When Cu2CdGeSe2Te2 in C2 is calculated with DFT-PBEsol, the average volume per atom is 25 Å^3/atom.

We ran rMS-RPBEl on PdNi2AgCu2 in Cmmm and found that its density of states within about 0.2 eV of the Fermi energy is 0.726 states/eV per atom, its spin polarisation of the electronic states near the Fermi level is -58.88 % and its largest on-site spin moment is 0.579 μ_B.